Simulation summary

rubidium hafnium zirconium nitride RbHf5Zr2N8 in P-6m2
functional: DFT (r2SCAN)
bulk modulus: 204 GPa

Ba2PF in R-3m
functional: DFT (r2SCAN)
volume: 29 Å³ per atom

GaVO4 (gallium vanadate) in Cmcm
functional: r2SCAN+U+rVV10
computed band gap: 3.6 eV

Y4AlSe3 in Pm-3m, neutral Se vacancy, Se-rich
functional: DFT (r2SCAN)
formation energy: 4.7 eV

K8HC13O(OH)7 in P-1
functional: r2SCAN+rVV10
volume: 12 Å³ per atom

InAs3O9 in R-3m
functional: r2SCAN+rVV10
volume: 11 Å³ per atom

In3AlN4 in P3m1
functional: DFT (r2SCAN)
formation energy: -0.4 eV per atom

cesium lithium telluride CsLiTe in P4/nmm
functional: hybrid DFT (HSE06)
computed least direct gap: 3.08 eV
computed band gap with spin-orbit coupling: 2.74 eV

(041) intermetallic IrPt4Cu9Ga2 surface in Cmmm
functional: DFT (r2SCAN)
adsorption energy of whole CH4 in r2SCAN: -0.08 eV

ZnO (zinc(II) oxide)
functional: the study of doping limits (r2SCAN, against HSE06's band edges)
n-type doping limit below the conduction-band bottom: -1.92 eV
p-type doping limit above the valence-band top: -0.02 eV

Sc8As3Se4 in C2/m
functional: DFT (r2SCAN)
bulk modulus: 83 GPa

Ta2O5 in I-4m2, (101) surface
functional: DFT (r2SCAN)
surface energy: 1.3 J/m²

olivine-type beryllium aluminum oxide
functional: hybrid DFT (HSE06)
computed band gap: 8.3 eV
experiment: band gap = 9.0 eV (chrysoberyl, single crystal)

Sc2HfNi4Ge2Si2 in Immm
functional: DFT (r2SCAN)
volume: 14 Å³ per atom

MnAlBO4 in Pnma
functional: r2SCAN+U
net magnetic moment: 0.0 μB per atom

CsTlMgSnO4 in R3
functional: hybrid DFT (HSE06)
computed least direct gap: 4.23 eV
density: 5.91 g/cm³
energy above competing phases: 75 meV/atom